bare W(110) slab, reaction Mo(NtBu)2(NMe2)2 → Mo(NtBu)2(NMe2)* + NMe2* (Mo(NtBu)2(NMe2)2 = bis(tert-butylimido)bis(dimethylamido)molybdenum) at a full inhibitor layer of ethanol (bound by EtOH → C2H5O* + ½ H2; 6.7 per nm²), slab cell with a surface area of 1.48 nm²
functional: r2SCAN+rVV10
remark: an unconfirmed saddle; the inhibitors move aside, over an unknown barrier
q_Bader of the reacting W atom at the transition state: 0.45 e
q_Bader of the reacting Mo atom at the transition state: 2.01 e
q_Bader of the reacting N atom at the transition state: -1.13 e